Simulation summary

We ran PBE on IrCu (P-6m2) and found that its E_form is 0.1 eV/atom. We ran SevenNet-0 (machine-learned potential) on BaSrHfSnO6 (Pmmm) and found that its E_form is -2.8 eV/atom. When Al2CS (P3m1) is calculated with PW91 (remark: doubtful: it includes the strain energy of another functional's geometry), the E_form is -0.5 eV/atom. We ran PBE on SnGeSi6 (R3m) and found that its E_form is 0.1 eV/atom. We ran revPBE+D3 on MgHg2SeTe2 (P3m1) and found that its E_form is -0.4 eV/atom. When BaSrIn2O5 (Cc) is calculated with PBE+rVV10L (remark: doubtful: it includes the strain energy of another functional's geometry), the E_form is -2.1 eV/atom. When La3TaO7 (Cmmm) is calculated with PBE, the E_form is -3.4 eV/atom. When Sn2AlTaO6 (P4/mmm) is calculated with PBE, the E_form is -2.1 eV/atom. When LaAlSe3 (R-3c) is calculated with PET-MAD-S 1.6 (machine-learned potential), the E_form is -1.6 eV/atom. When PtNiCu3 (P3m1) is calculated with SCAN (remark: doubtful: it includes the strain energy of another functional's geometry), the E_form is 0.1 eV/atom. When In3Al3P3Sb2As (Aem2) is calculated with PBE, the E_form is -0.3 eV/atom. We ran r2SCAN on ScAlN2 (R3m) and found that its E_form is -1.6 eV/atom. When WMo2ReSe8 (Pmm2) is calculated with r2SCAN+rVV10 (remark: doubtful: it includes the strain energy of another functional's geometry), the E_form is -0.6 eV/atom. We ran LDA on InGa2Sb3 (P3m1) and found that its E_form is -0.1 eV/atom. We ran rSCAN on NbW (R-3m) (remark: doubtful: it includes the strain energy of another functional's geometry) and found that its E_form is 0.4 eV/atom. We ran PBEsol on LiHNb2O6 (R3) (remark: doubtful: it includes the strain energy of another functional's geometry) and found that its E_form is -2.2 eV/atom.